With PBEsol, we obtain for (Sr, Mo) co-doped monoclinic HfO2 (P21/c) with 6.25% Sr and 6.25% Mo on the cation sites (fully relaxed, single Hf28Sr2Mo2O64 SQS) (remark: not checked against measurements) a minimum pseudocubic lattice parameter of 5.123 angstrom, a b_pc (a_pc ≤ b_pc ≤ c_pc) of 5.203 angstrom and a longest pseudocubic lattice constant of 5.285 angstrom.

Calculations on orthorhombic antipolar Hf0.5Zr0.5O2 (space group No. 61, Pbca) containing erbium on 6.25% of its cation sites and charge-balancing oxygen vacancies on 1.56% of its O sites (0% biaxial strain relative to the polar phase's (111) plane, lowest-energy orientation for this phase, one Hf15Zr15Er2O63 SQS cell) with LDA (remark: not checked against measurements) yield a minimum pseudocubic lattice parameter of 4.988 angstrom, a b_pc (a_pc ≤ b_pc ≤ c_pc) of 5.045 angstrom and a longest pseudocubic lattice constant of 5.201 angstrom.